Within mBJ, FrCdCl3 (space group P63/mmc) is found to have a calculated widest gap in the density of states around EF of 5.537 eV and a calculated energy of the lowest unoccupied state relative to the highest occupied state of 5.537 eV.